Calculated properties

Within r²SCAN+SOC, HfAu5 in C2/m is found to have a DOS near E_F (about ±0.2 eV) of 0.420 states/eV per atom.